{"formula": "PbRu2SnO6", "sg": "P4/mmm", "xc": "BLYP", "spin polarisation of the electronic states near the Fermi level [%]": -8.03}